When NiPS$_{3}$ in #12 (+1% [100] uniaxial strain) is calculated with r2SCAN+rVV10, the net magnetization is 0.00 μB/atom.
We ran PBEsol on UFe2In in Fm-3m (remark: doubtful) and found that its net magnetization is 0.09 μB/atom.
When Mn$_{2}$GeI$_{6}$ in #12 is calculated with MVS, the net magnetization is 1.11 μB/atom.
We ran HISS on LiLa2FeO6 in R-3 (-1.5% uniaxial strain along [0001]) (remark: not the ground state) and found that its net magnetization is 0.30 μB/atom.
We ran HISS on La$_{2}$Co$_{2}$SiGeP$_{2}$ in #11 ((010)-layered antiferromagnetic order) and found that its net magnetization is 0.00 μB/atom.
We ran AM05 on Mn$_{2}$FeIr$_{2}$CoAl$_{2}$ in #115 and found that its net magnetization is 0.88 μB/atom.
When TiVO$_{4}$ in #109 (-1% [100] uniaxial strain) is calculated with r²SCAN, the net magnetization is 0.17 μB/atom.
We ran LDA on RuIrCo in #156 and found that its net magnetization is 0.42 μB/atom.
When MnGeO$_{3}$ in #15 ((001)-layered antiferromagnetic order) is calculated with PBEsol+U, the net magnetization is 0.00 μB/atom.
When U$_{2}$Ir$_{2}$In in #127 is calculated with HSE06, the net magnetization is 0.82 μB/atom.
When Zn$_{4}$MnSe$_{4}$Te in #82 (lattice fixed to that of Cd$_{4}$MnSe$_{4}$Te) is calculated with r2SCANh, the net magnetization is 0.50 μB/atom.
When FeRh$_{4}$AuGa$_{2}$ in #123 is calculated with HSE06, the net magnetization is 0.67 μB/atom.